DFT results

1. amorphous InGaZnO4 of low density (5.53 g/cm³), O atom (bonded to 1 In, 1 Ga and 1 Zn; 3.76 Å from the defect) at interstitial H (charge +1; as a hydroxyl; nearest metals Ga at 2.4 Å, In at 2.7 Å, Ga at 2.8 Å, Zn at 2.9 Å and Ga at 2.9 Å): HSE06 on r²SCAN geometries (remark: such values missed their lab check; a learned potential made the glass) ¹⁷O NMR quadrupolar coupling parameter C_Q 4.72 MHz